First-principles data

Within DFT-r2SCAN, NaSr2YRu4Si4 (P4/mmm) is found to have a density of 5.06 g/cm3, an E_hull (compound itself excluded from the hull) of -1 meV atom⁻¹, a cohesion energy of 5.12 eV atom⁻¹ and a total density of states (TDOS) at EF of 0.39 per eV per atom.
Within DFT-r2SCAN, Li3MgCd2Te3Br3 (Pmn21) is found to have a density of 4.03 g/cm3, an E_hull (compound itself excluded from the hull) of 39 meV atom⁻¹ and a cohesion energy of 2.81 eV atom⁻¹.
V9Mn8Fe2 (R3) was studied in DFT-r2SCAN, where its density equals 6.70 g/cm3, its E_hull (compound itself excluded from the hull) equals 18 meV atom⁻¹, its cohesion energy equals 4.26 eV atom⁻¹ and its total density of states (TDOS) at EF equals 0.56 per eV per atom.
Fe2O(NO3)4 (Fdd2) was studied in r2SCAN+U+rVV10, where its density equals 2.66 g/cm3 and its E_hull (compound itself excluded from the hull) equals 22 meV atom⁻¹.
Within r2SCAN+rVV10, RhPdAuIn2 (Pmc21) is found to have a density of 12.49 g/cm3, an E_hull (compound itself excluded from the hull) of 38 meV atom⁻¹, a cohesion energy of 4.30 eV atom⁻¹ and a total density of states (TDOS) at EF of 0.40 per eV per atom.
K2NbF7 (P21/c) was studied in DFT-r2SCAN, where its density equals 3.25 g/cm3, its E_hull (compound itself excluded from the hull) equals -32 meV atom⁻¹ and its cohesion energy equals 4.81 eV atom⁻¹. Measurements on it find a density of 3.21 g/cm³ (monoclinic).
Within DFT-r2SCAN, CsLa18O27 (C2/m) is found to have a density of 5.51 g/cm3, an E_hull (compound itself excluded from the hull) of 81 meV atom⁻¹, a cohesion energy of 6.74 eV atom⁻¹ and a total density of states (TDOS) at EF of 0.04 per eV per atom.
LiCu3AlSbO6 (P6322) was studied in DFT-r2SCAN, where its density equals 5.56 g/cm3, its E_hull (compound itself excluded from the hull) equals 4 meV atom⁻¹ and its cohesion energy equals 4.68 eV atom⁻¹.
powellite (CaMoO4) was studied in r2SCAN+U, where its density equals 4.27 g/cm3 and its E_hull (compound itself excluded from the hull) equals -185 meV atom⁻¹. When CaMoO4 (I41/a) is measured, the density is 4.23 g/cm³ (powellite, specific gravity of mineral).
Within DFT-r2SCAN, Fe10Ga3Sb4 (P63/m) is found to have a density of 7.95 g/cm3, an E_hull (compound itself excluded from the hull) of 115 meV atom⁻¹, a cohesion energy of 3.82 eV atom⁻¹ and a total density of states (TDOS) at EF of 0.51 per eV per atom.
Within rev-vdW-DF2, Ga2ZrTe4 (R3m) is found to have a density of 5.82 g/cm3, an E_hull (compound itself excluded from the hull) of 106 meV atom⁻¹ and a total density of states (TDOS) at EF of 0.25 per eV per atom.
Within DFT-r2SCAN, LiLa4Au2As8 (P1) is found to have a density of 7.28 g/cm3, an E_hull (compound itself excluded from the hull) of 16 meV atom⁻¹, a cohesion energy of 4.21 eV atom⁻¹ and a total density of states (TDOS) at EF of 0.36 per eV per atom.
Pb2RuIrO7 (Imma) was studied in DFT-r2SCAN, where its density equals 9.97 g/cm3, its E_hull (compound itself excluded from the hull) equals 15 meV atom⁻¹, its cohesion energy equals 4.68 eV atom⁻¹ and its total density of states (TDOS) at EF equals 0.21 per eV per atom.
C17H23 (P-3) was studied in r2SCAN+rVV10, where its density equals 1.12 g/cm3, its E_hull (compound itself excluded from the hull) equals 26 meV atom⁻¹ and its cohesion energy equals 4.78 eV atom⁻¹.
Within HSE06+D3, Mo17SiS36 (P-6m2) is found to have a density of 5.18 g/cm3 and an E_hull (compound itself excluded from the hull) of 70 meV atom⁻¹.
Within r2SCAN+U, Li6La2Al6Ti2O19 (R-3) is found to have a density of 4.30 g/cm3 and an E_hull (compound itself excluded from the hull) of 212 meV atom⁻¹.